Calculated properties

platinum silver germanide Pt2AgGe4 (No. 12); r2SCAN meta-GGA; real part ε1 of the complex permittivity for 633 nm light: -9.5; ε2 at 633 nm: 17